| crystal | space group | theory | crystal density [g/cm³] | average nearest-neighbor distance [Å] | a-axis lattice constant [Å] | lattice constant c [Å] | mean Zn-site bond distance (CN = 16) [Å] |
|---|---|---|---|---|---|---|---|
| rhombohedral Fe₃Zn₂Ge | R3̄m, #166 | GGA-PBEsol | 8.017 | 2.472 | 4.850 | 11.31 | 2.830 |